| Formula | Case | Method | Remark | Result |
|---|---|---|---|---|
| non-crystalline InGaZnO4 | O atom (bonded to 2 In, 1 Ga and 1 Zn; 2.90 Å from the defect) at interstitial H (charge +1; as a hydroxyl; nearest metals Zn at 2.3 Å, Zn at 2.3 Å, Zn at 2.6 Å, Zn at 2.6 Å and In at 2.8 Å) | r²SCAN | such values missed their lab check; a learned potential made the glass | quadrupole coupling C_Q of ¹⁷O -2.12 MHz; field-gradient asymmetry η 0.24 |
| pristine Ru(0001) | Cl atom (in Cl3OW; bonded to W) of reacted WOCl4 (split into Cl3OW (on Ru) and Cl (on Ru)), at a coverage of 0.99/nm² | r²SCAN ΔSCF on r²SCAN+rVV10 geometries | its lab check passed, but had no case like this; other products may be lower | core-level Cl 2p3/2 binding energy (from the Fermi level, calibrated to one measured line) 198.46 eV |